First-principles data

At the RPBE level, Ti diffusion along the Σ3 (112)[1-10] symmetric tilt grain boundary in fcc Rh (remark: the same calculation in r2SCAN missed its lab check) shows a migration barrier of the Ti_Rh–V_Rh complex in the [1-10] direction of 1.07 eV, a migration barrier of the Ti_Rh–V_Rh complex in the [11-1] direction of 1.11 eV, an energy barrier for Ti interstitial or interstitialcy migration along [1-10] of 0.53 eV and an energy barrier for Ti interstitial or interstitialcy migration along [11-1] of 0.87 eV.